As_Bi (site 1 of 2) in monoclinic barium bismuth oxide in C2/m (As doping level: 25%) was studied in DFT-HSE06, where its lattice constant a equals 10.50 Å, its lattice constant b equals 5.999 Å, its lattice constant c equals 6.034 Å, its mean distance from the doped site to its 6 nearest neighbours equals 1.869 Å and its change in volume per atom equals -6.122 %.

AlRu3Ta2 in P4/mmm was studied in DFT-r2SCAN, where its lattice constant a equals 3.114 Å, its lattice constant c equals 9.231 Å, its density equals 12.84 g/cm³, its mean distance to the nearest neighbour equals 2.675 Å and its shortest distance between two atoms equals 2.655 Å.